Calculated properties

Task: estimate the binary-encounter-Bethe (BEB) theory on G0W0 levels//ωB97X-D3(BJ) result for gaseous MgCl(NH2) (name: amidochloromagnesium) (remark: not checked against measurements).
Answer: electron-impact total ionization cross section (TICS) at 10 eV 0.0964 Å², electron-impact total ionization cross section (TICS) at 12 eV 0.507 Å², electron-impact total ionization cross section (TICS) at 15 eV 1.96 Å², electron-impact total ionization cross section (TICS) at 20 eV 4.24 Å², electron-impact total ionization cross section (TICS) at 30 eV 7.03 Å² and electron-impact total ionization cross section (TICS) at 50 eV 9.02 Å²

Task: estimate the RPBE ΔSCF on r2SCAN+rVV10 geometries result for a C atom (in CH3O; bonded to 3 H and O) of the adsorbed product of the step MeOH → OMe* + H* (MeOH dissociates at a bond to H) on clean TiN(100) slab (surface concentration Γ = 0.86 nm⁻²) (remark: its lab check passed, but had no case like this; the program warned about the relaxation's electronic state; the product may have lower forms; the hole is probably overscreened in this small cell).
Answer: binding energy of the C 1s photoemission line (zero at the Fermi level, calibrated using one measured line) 286.75 eV

Q: What does harmonic transition-state theory on RPBE//rev-vdW-DF2 give for SiH$_{3}$N(CH$_{3}$)$_{2}$* → SiH$_{2}$N(CH$_{3}$)$_{2}$* + H* on Ta-precovered, Si-terminated TaSi$_{2}$(10-12) (17.7 Ta/nm²) (supercell area of 1.53 nm²) (remark: the layer has a lower arrangement that the search missed; may be too fast, as any rise to the separated fragments isn't counted)?
A: The log10 γ at 300 °C, γ = reaction probability per gas-surface collision is 0.0.

Task: estimate the DFT (r2SCAN) result for an O atom (bonded to 3 Ga; 3.65 Å from the defect) at interstitial H (charge -1; as a hydroxyl; nearest metals Ga at 2.5 Å, Ga at 2.6 Å, In at 2.7 Å, In at 3.2 Å and Ga at 3.2 Å) in amorphous oxide of In and Ga in the atomic ratio 1:2 (remark: such values missed their lab check; a learned potential made the glass; metals trap two of the electrons, and in HSE06 such forms are almost never as stable as charge +1).
Answer: ¹⁷O QCC (C_Q) 4.84 MHz and quadrupolar asymmetry parameter η$_{Q}$ 0.69